Calculated properties

crystal & space group & functional & atomic volume [Å3/atom] \\
\hline
Sn₄SSe₃ & P4/mmm & DFT (PBE) & 26.9 \\